{"compound": "oxygen vacancy in amorphous In–Ga–Zn–O (In:Ga:Zn = 1:4:1)", "system": "structure 2, 174 atoms per cell", "method": "HISS + transition-state theory with r2SCAN prefactors", "remark": "a learned potential made the glass; not checked against measurements", "log10(D [cm²/s]) (q = +2, T = 100 °C)": -22.8, "log10(D [cm²/s]) (q = +2, T = 200 °C)": -18.4, "log10(D [cm²/s]) (q = +2, T = 300 °C)": -15.4, "log10(D [cm²/s]) (q = +2, T = 400 °C)": -13.3}